First-principles data

Calculations on tetragonal MoRh<sub>3</sub>Zn<sub>2</sub> (#123) with DFT-PBEsol yield an E<sub>form</sub> of -0.33 eV per atom.

With DFT (r2SCAN), we obtain for a zinc substitutional on gallium (Zn<sub>Ga</sub>) (next to 3 As and 1 P) in orthorhombic Al<sub>3</sub>As<sub>5</sub>Ga<sub>3</sub>P (#25) (1 in 6) a calculated largest energy gap near the Fermi level of 1.499 eV and a calculated E<sub>gap</sub> (HOMO-LUMO) of 0.000 eV.

With DFT (r2SCAN), we obtain for a copper substitutional on nickel (Cu<sub>Ni</sub>) in orthorhombic MgNiSi (#62) (1 in 8) a N(E) within ~0.4 eV of E<sub>F</sub> of 0.353 states/eV per atom.

With hybrid DFT (HSE06), we obtain for tetragonal AlRu<sub>2</sub>Ta<sub>3</sub>(110) surface (#123) (6.3 Å film) a work function of 4.61 eV.

With DFT (r2SCAN), we obtain for a neutral gallium vacancy (V<sub>Ga</sub>) (site 5 of 5) in tetragonal Ga<sub>7</sub>PdY<sub>2</sub> (#115) (30-atom cell) a maximum displacement of a host atom from its unrelaxed position of 1.860 Å.

With DFT (LDA), we obtain for tetragonal Rh<sub>2</sub>SnY (#139) (remark: doubtful: it includes the strain energy of another functional's geometry) an E<sub>form</sub> of -0.80 eV per atom.

With hybrid DFT (HSE06), we obtain for tetragonal Se<sub>4</sub>SnTl<sub>2</sub>Zn (#121) a calculated band gap E<sub>g</sub> of 1.12 eV.

Calculations on tetragonal CGe<sub>2</sub>(100) surface (#119) (7.0 Å film) with optPBE-vdW yield a N(E) within ~0.2 eV of E<sub>F</sub> of 0.233 states/eV per atom.